Hf2Ti3In2 (space group C2/m) / r²SCAN / magnetization M: 0.0 μB per atom
Na3HfV2Se6 (space group C2/m, monoclinic) / r²SCAN / magnetization M: 0.0 μB per atom
Co4Ni15Cu (space group P4/mmm, tetragonal) / r²SCAN / magnetization M: 0.9 μB per atom
LaMn2Pt3 (space group P6/mmm, hexagonal) / r²SCAN / magnetization M: 1.4 μB per atom
Fr5Ce2F12 (space group C2/m, monoclinic) / r²SCAN+U / magnetization M: 0.1 μB per atom
VNi7 (space group Fm-3m, cubic) / r²SCAN / magnetization M: 0.3 μB per atom
CoPt5 (space group C2/m, monoclinic) / r²SCAN / magnetization M: 0.7 μB per atom
YCoGa2 (space group Cmmm, orthorhombic) / r²SCAN / magnetization M: 0.0 μB per atom
CrSbPoO6 (space group P-31c, trigonal) / r²SCAN+U / magnetization M: 0.0 μB per atom
Fe7Ni2 (space group P-3m1, trigonal) / r²SCAN / magnetization M: 2.4 μB per atom
Mn2CrO4 (space group C2/c, monoclinic) / r²SCAN+U / magnetization M: 0.0 μB per atom [expt.: Mn2CrO4 (spinel): saturation moment per atom 0.154 μB]
EuZn2Sn2 (space group P2_1/m, monoclinic) / r²SCAN / magnetization M: 0.0 μB per atom
Sr4Cr3O9 (space group P1, triclinic) / r²SCAN+U / magnetization M: 0.0 μB per atom
CaScSb (space group I4/mmm, tetragonal) / r²SCAN+rVV10 / magnetization M: 0.2 μB per atom
MnFe2Sb2(PO4)6 (space group R-3) / r²SCAN+U / magnetization M: 0.1 μB per atom
TiCu2 (space group Cmcm) / r²SCAN / magnetization M: 0.0 μB per atom